Computed values

Task: estimate the r²SCAN result for the (01-12) face of LuSc2WRu4 intermetallic (R-3m, No. 166).
Answer: WF 3.39 eV

Task: estimate the r²SCAN result for the (0001) surface of Ni4Al7Se2 (P-3m1).
Answer: WF 3.86 eV

Q: What does r²SCAN give for the (110) face of cobalt manganese nitride (CoMnN2) (I-42d, No. 122)?
A: The WF is 4.69 eV.

Q: What does GGA-PBEsol give for GePt2Si(011) surface (P2_1/m, No. 11)?
A: The WF is 4.79 eV.

Q: What does r²SCAN give for AsGePt(100) surface (P2_13, No. 198)?
A: The WF is 4.82 eV.

Q: What does r²SCAN+rVV10 give for the (101) face of lanthanum osmium boride (LaOs2B2) (Fddd, No. 70)?
A: The WF is 3.88 eV.

Task: estimate the r²SCAN result for the (10-11) face of CaAl3 intermetallic (R-3m, No. 166).
Answer: WF 3.07 eV

Task: estimate the r²SCAN result for the (010) face of WPt2 intermetallic (Cmcm, No. 63).
Answer: WF 5.24 eV

Q: What does DFT-LDA give for the (111) face of zirconium molybdenum germanide (Zr4MoGe3) (I4/mcm, No. 140)?
A: The WF is 4.16 eV.

Task: estimate the r²SCAN result for the (001) face of Ta3W2Au4 intermetallic (I4/mmm, No. 139).
Answer: WF 4.15 eV

Q: What does r²SCAN+rVV10 give for the (100) face of barium tin oxide (Ba3SnO) (Imma, No. 74)?
A: The WF is 1.74 eV.

Q: What does r²SCAN give for the (10-11) face of Eu2Pd3Ag14 intermetallic (R-3m, No. 166)?
A: The WF is 3.79 eV.

Q: What does r²SCAN give for the (10-14) face of calcium cobalt silicide (CaCoSi2) (R-3m, No. 166)?
A: The WF is 3.87 eV.

Q: What does r²SCAN+rVV10 give for the (01-12) face of nickel palladium antimonide (NiPdSb2) (P-3m1, No. 164) (spin polarization neglected)?
A: The WF is 4.84 eV.

Q: What does r²SCAN give for AsGe2Ir3K2(010) surface (Cmcm, No. 63)?
A: The WF is 1.64 eV.

Q: What does r²SCAN give for the (112) face of TbNiGa4 intermetallic (Cmcm, No. 63) (spin polarization neglected)?
A: The WF is 4.22 eV.

Q: What does r²SCAN give for the (01-12) face of strontium ruthenium oxide (Sr3Ru2O9) (R-3m, No. 166)?
A: The WF is 4.69 eV.

Q: What does r²SCAN give for the (201) surface of η2-CuAl (C2/m)?
A: The WF is 4.43 eV.

Task: estimate the r²SCAN result for CsSi2Te2Y2(10-10) surface (P-3m1, No. 164).
Answer: WF 3.34 eV

Q: What does r²SCAN give for the (0001) surface of Hf7B10N2 (R-3m)?
A: The WF is 4.22 eV.

Q: What does r²SCAN give for the (001) face of calcium zirconium oxide (CaZr2O4) (Cmcm, No. 63)?
A: The WF is 3.09 eV.

Task: estimate the r²SCAN result for the (10-14) face of Mo5Ga intermetallic (P-3m1, No. 164).
Answer: WF 4.36 eV

Task: estimate the r²SCAN result for the (100) face of FePd3 intermetallic (P4/mmm, No. 123).
Answer: WF 4.49 eV

Q: What does r²SCAN give for the (11-23) face of Ti4Fe3Co intermetallic (R-3m, No. 166)?
A: The WF is 3.97 eV.

Task: estimate the r²SCAN result for the (102) surface of ReIrSi2 (P21).
Answer: WF 4.84 eV

Task: estimate the r²SCAN result for the (001) face of terbium iron silicide (TbFeSi) (P4/nmm, No. 129).
Answer: WF 2.47 eV

Task: estimate the r²SCAN+rVV10 result for the (112) surface of Cu2Te3 (C2/m).
Answer: WF 5.00 eV

Task: estimate the r²SCAN+rVV10 result for Cl3GaNi12Te20(001) surface (C2/m, No. 12) (spin polarization neglected).
Answer: WF 6.12 eV

Q: What does GGA-PBEsol give for the (213) surface of Rh2TiSn (I4/mmm)?
A: The WF is 4.02 eV.

Task: estimate the r²SCAN result for the (0001) surface of Zr5Al3C (P63/mcm).
Answer: WF 3.46 eV

Q: What does r²SCAN give for BLiSi(0001) surface (P-6m2, No. 187)?
A: The WF is 3.02 eV.

Q: What does r²SCAN give for the (001) face of titanium oxide (Ti10O19) (P-1, No. 2)?
A: The WF is 4.07 eV.